Simulation summary

- Ca2Cu3In (No. 69): DFT-r2SCAN Bader partial charge averaged over Ca sites 1.39 e, Bader partial charge averaged over Cu sites -0.70 e, Bader partial charge averaged over In sites -0.67 e
- LaMg2GaGe (I4mm): DFT-r2SCAN Bader partial charge averaged over La sites 1.40 e, Bader partial charge averaged over Mg sites 1.45 e, Bader partial charge averaged over Ga sites -2.11 e, Bader partial charge averaged over Ge sites -2.20 e
- HfPt7Si2 (No. 139): DFT-r2SCAN Bader partial charge averaged over Hf sites 2.02 e, Bader partial charge averaged over Pt sites -0.74 e, Bader partial charge averaged over Si sites 1.58 e
- Zr5Ga2Se2 (No. 64): DFT-r2SCAN Bader partial charge averaged over Zr sites 1.23 e, Bader partial charge averaged over Ga sites -1.55 e, Bader partial charge averaged over Se sites -1.53 e
- MgIr5Zn6 (No. 71): DFT-r2SCAN Bader partial charge averaged over Mg sites 1.62 e, Bader partial charge averaged over Ir sites -0.86 e, Bader partial charge averaged over Zn sites 0.44 e
- YZrIn2 (P4/mmm): DFT-r2SCAN Bader partial charge averaged over Y sites 1.24 e, Bader partial charge averaged over Zr sites 0.91 e, Bader partial charge averaged over In sites -1.08 e
- Fr4O5Te (I4): r²SCAN+rVV10 Bader partial charge averaged over Fr sites 0.85 e, Bader partial charge averaged over O sites -1.31 e, Bader partial charge averaged over Te sites 3.16 e
- Cs3K2NaI6 (C2/m): r²SCAN+rVV10 Bader partial charge averaged over Cs sites 0.81 e, Bader partial charge averaged over K sites 0.83 e, Bader partial charge averaged over Na sites 0.88 e, Bader partial charge averaged over I sites -0.83 e